Computed values

formula, space group, system, theory, remark, result
cubic Y2O3, Ia-3, "Sc on Y's site, on the Y site with 6 O neighbours at a mean 2.28 Å, net spin 1 μB at charge +1 and 0 μB at charge 0", HISS + one-dimensional multiphonon theory with HSE06 coupling, "the host also self-traps holes; from an extrapolated curve; such values missed their lab check badly, and real capture can be far faster", "direct multiphonon hole capture cross-section at 300 K, charge state 0 7.8e-16 cm²"
4H-silicon carbide, -, "complex formed by a C antisite on the Si site and Cl incorporated on the C sublattice, on a hexagonal C lattice site and a quasi-cubic Si lattice site, total spin moment 1 μB in the 0 charge state and 0 μB in the -1 charge state", HISS + one-dimensional multiphonon theory with HSE06 coupling, "the same atoms are lower as another defect; depends on the cell's size; such values missed their lab check badly, and real capture can be far faster", "direct multiphonon-emission cross section for conduction-band electron capture at 300 K, q = 0 2.1e-14 cm²"